Computed values

Within r²SCAN+rVV10, Cr₂Li₄O₇Ru (P1) is found to have an E_form of -2.13 eV/atom.
UZrO4 (P-1) was studied in r2SCAN, where its E_form equals -3.66 eV/atom.